Formula & Space group & Method & Average interband ε₂ between 800 and 2500 nm \\
\hline
tetragonal Ba2CaPd4Sb3 & P-4m2 & r2SCAN+rVV10 & 21 \\